TaCrSe4 in No. 65 by PET-OMat-S (machine-learned potential) (remark: without LO-TO splitting) -> maximum zone-center phonon frequency (no LO-TO splitting) 264 cm-1